DFT results

compound  symmetry  case  theory  remark  calculated band gap [eV]  experiment
Ag2Au  #139  +3% biaxial (001) strain at constant perpendicular cell length  HSEsol+SOC  -  0.00  -
Ba4Ge3O10  #139  uniaxial [110] strain of +1.5%  optPBE-vdW  -  0.15  -
Ti3Cu4  I4/mmm  +1% uniaxial strain along [001], other dimensions held  HSE06  -  0.00  -
TaZr3C4  Pm-3m  -  r2SCAN+SOC  -  0.00  -
AgCuCdSiSe4  #82  uniaxial [110] strain of +2.4%  LDA  doubtful: the gap is so narrow that the bands may be crossed or inverted  0.08  -
NaKH2  #160  -  HSE06  -  3.82  -
TiAl3-type TaNi3  -  (001) in-plane biaxial strain of -1.2%  HSE06  -  0.00  -
barium metatantalate (BaTa2O6)  #55  -  HSE06  -  4.47  BaTa2O6 (orthorhombic): band gap = 4.1 eV